Relaxed structures from a DFT study of these cases:
- bulk polar (Pca21) Hf0.5Zr0.5O2; ordered alloy, stress-free
- bulk fcc Pt; stress-free
- a shorted capacitor of polar (Pca21) Hf0.5Zr0.5O2 (111) between Pt(111) electrodes; 6 cation planes thick, ordered alloy, fcc Pt strained to fit the film, abrupt single-domain model

They can include metastable forms, forms that only their symmetry keeps from distorting, and reference structures, such as a clean host or a free molecule. Many lattices were held, and may come from another functional. Learned potentials proposed many of the starting structures, and made any amorphous part.

A periodic stack of film and electrode (10 Hf, 4 Nb, 50 O, 35 Pt and 10 Zr atoms), relaxed in r2SCAN+rVV10 with its third lattice vector free:
109
Lattice="-3.4862 6.227 0 -7.2698 0 0 -0.0944 -4.1682 30.1514" pbc="T T T"
Zr -5.554 2.8 0.037
Zr -7.755 5.837 -0.001
Hf -2.059 2.857 0.188
O -3.801 1.621 0.566
O -7.378 2.659 1.02
O -9.417 4.939 0.954
O -0.997 0.012 1.723
O -4.985 3.326 2.011
O -7.212 5.836 2.138
O -2.253 2.824 2.33
O -5.856 0.78 2.808
Hf -3.912 1.633 2.798
Zr -7.654 1.718 2.904
Zr -9.054 4.879 3.025
Hf -5.542 4.966 3.106
O -7.31 3.728 3.557
O -2.121 0.815 3.841
O -3.609 4.725 3.922
O -4.475 2.136 4.688
O -8.452 5.462 4.999
O -7.204 1.727 5.105
O -5.729 4.943 5.249
O -9.341 2.912 5.703
Hf -7.394 3.755 5.761
Zr -1.777 0.785 5.947
Zr -3.889 3.821 5.861
Hf -5.536 0.864 6.056
O -7.315 -0.388 6.494
O -5.616 2.947 6.81
O -3.583 0.653 6.882
O -7.997 4.286 7.63
O -8.405 1.393 7.914
O -3.423 3.826 8.036
O -5.718 0.834 8.2
O -2.056 -1.184 8.6
Hf -7.4 -0.356 8.675
Zr -3.875 -0.296 8.804
Zr -5.244 2.877 8.91
Hf -9.031 2.983 9.006
O -3.477 1.729 9.452
O -5.651 -1.174 9.771
O -7.079 2.926 9.838
O -8.053 0.274 10.526
O -4.57 3.576 10.799
O -3.371 -0.325 10.932
O -5.535 1.084 11.19
O -9.177 2.936 11.184
Hf -3.625 1.729 11.635
Zr -7.319 1.843 11.663
Zr -5.215 -1.214 11.823
Hf -1.67 -1.107 11.912
O -6.855 3.945 12.543
O -7.036 -1.025 12.625
O -1.759 0.998 12.841
O -4.41 0.197 13.225
O -4.186 2.742 13.34
O -6.707 1.776 13.745
O -8.905 3.79 13.903
O -1.734 -1.124 14.192
Nb -6.902 3.881 14.559
Nb -10.658 4.028 14.61
Nb -8.339 0.884 14.721
Nb -4.898 1.054 14.822
O -6.705 -0.255 14.976
O -3.01 1.58 15.255
O -4.066 -0.843 15.478
O -5.245 3.035 15.493
O -7.814 2.48 15.706
Pt -6.578 -1.968 17.319
Pt -8.519 -0.125 17.439
Pt -5.9 0.712 17.506
Pt -3.916 -1.018 17.626
Pt -3.282 1.618 17.576
Pt -5.346 3.406 17.613
Pt -7.966 2.537 17.736
Pt -7.456 -1.039 19.93
Pt -2.804 -1.911 19.982
Pt -4.853 -0.163 20.012
Pt -2.22 0.74 19.973
Pt -6.873 1.625 20.016
Pt -4.257 2.513 19.961
Pt -8.92 3.408 20.005
Pt -6.415 -1.881 22.344
Pt -8.454 -0.1 22.347
Pt -1.763 -2.773 22.352
Pt -3.781 -1.013 22.413
Pt -5.815 0.766 22.365
Pt -3.225 1.682 22.357
Pt -7.861 2.551 22.399
Pt -5.371 -2.736 24.732
Pt -7.409 -0.939 24.73
Pt -9.435 0.819 24.717
Pt -4.214 2.625 24.707
Pt -2.756 -1.857 24.847
Pt -4.779 -0.068 24.765
Pt -6.815 1.711 24.752
Pt -6.313 -1.789 27.148
Pt -8.365 -0.022 27.073
Pt -5.78 0.88 27.143
Pt -10.391 1.801 27.083
Pt -4.305 -3.575 27.228
Pt -1.687 -2.717 27.178
Pt -3.729 -0.885 27.217
O -8.374 -0.038 29.081
O -1.561 -2.938 29.273
O -3.812 -0.388 29.388
O -6.107 -3.361 29.701
O -5.98 0.752 29.916
Hf -4.021 1.644 29.989

A periodic stack of film and electrode (10 Hf, 4 Nb, 50 O, 35 Pt and 10 Zr atoms), relaxed in r2SCAN+rVV10 with its third lattice vector free:
109
Lattice="-3.4862 6.227 0 -7.2698 0 0 1.1531 1.2438 30.797" pbc="T T T"
Nb -5.455 3.058 0.009
O -5.877 4.998 0.027
O -3.747 1.971 0.468
O -7.236 2.758 0.847
O -8.608 4.976 0.798
O -4.041 6.26 1.728
O -4.937 3.486 2.118
O -2.055 3.076 2.211
O -6.888 6.27 2.199
O -5.652 1.009 2.787
Hf -3.693 1.987 2.832
Zr -7.396 2.042 2.891
Zr -8.849 5.174 2.949
Hf -5.332 5.214 3.109
O -7.153 4.022 3.485
O -1.737 1.097 3.804
O -3.366 4.859 3.887
O -4.177 2.322 4.731
O -8.267 5.697 4.968
O -6.927 2.044 5.082
O -5.508 5.196 5.198
O -1.833 3.158 5.733
Hf -7.179 4.04 5.762
Zr -1.547 1.06 5.94
Zr -3.642 4.092 5.869
Hf -5.304 1.112 6.061
O -3.322 6.112 6.454
O -5.356 3.219 6.785
O -3.349 0.837 6.858
O -7.722 4.506 7.641
O -0.943 1.62 7.917
O -3.172 4.121 8.032
O -5.491 1.088 8.178
O -5.318 5.295 8.636
Hf -3.384 6.143 8.707
Zr -7.131 6.205 8.824
Zr -5.033 3.174 8.899
Hf -1.519 3.242 9.007
O -3.3 1.996 9.417
O -8.865 5.326 9.748
O -6.839 3.01 9.816
O -3.964 6.65 10.579
O -4.404 3.775 10.826
O -6.656 6.21 10.977
O -1.694 3.211 11.137
O -5.32 1.18 11.579
Hf -3.378 2.033 11.629
Zr -7.142 2.09 11.756
Zr -8.502 5.273 11.857
Hf -4.986 5.351 11.982
O -6.74 4.107 12.402
O -1.624 1.223 12.715
O -3.038 5.18 12.764
O -4.056 2.678 13.4
O -7.778 5.935 13.762
O -6.715 2.102 13.902
O -5.159 5.368 14.141
O -1.487 3.426 14.443
Hf -6.862 4.168 14.595
Zr -1.183 1.169 14.806
Hf -5.02 1.257 14.803
Zr -3.358 4.172 14.752
O -2.873 6.229 15.242
O -3.093 1.569 15.493
O -5.173 3.27 15.546
Pt -7.335 4.977 17.273
Pt -0.619 2.33 17.409
Pt -2.658 4.104 17.539
Pt -4.731 5.883 17.515
Pt -9.379 6.714 17.508
Pt -3.21 1.434 17.572
Pt -5.31 3.252 17.621
Pt -6.748 1.589 19.925
Pt -6.166 4.262 19.937
Pt -8.192 6.049 19.907
Pt -5.584 6.944 19.943
Pt -4.127 2.491 19.953
Pt -1.487 3.386 19.955
Pt -3.54 5.161 19.969
Pt -3.05 1.675 22.321
Pt -0.402 2.551 22.306
Pt -2.455 4.339 22.331
Pt -7.102 5.219 22.297
Pt -4.505 6.129 22.312
Pt -5.069 3.444 22.362
Pt -9.13 6.992 22.365
Pt -6.624 1.705 24.695
Pt -4.02 2.59 24.742
Pt -1.402 3.493 24.663
Pt -6.049 4.376 24.729
Pt -3.432 5.282 24.656
Pt -8.071 6.138 24.744
Pt -5.479 7.058 24.655
Pt -3 1.76 27.049
Pt -0.357 2.657 27.047
Pt -4.386 6.263 27.026
Pt -4.968 3.617 27.113
Pt -2.387 4.467 27.057
Pt -7.12 5.312 27.13
Pt -9.123 7.133 27.228
O -2.822 1.436 29.03
O -4.604 4.07 29.08
O -7.294 4.945 29.255
O -0.471 2.419 30.221
O -2.425 5.482 30.411
O -4.797 2.085 30.636
Nb -2.614 7.396 30.67
Nb -2.704 1.272 30.774
Nb -0.701 4.379 30.78
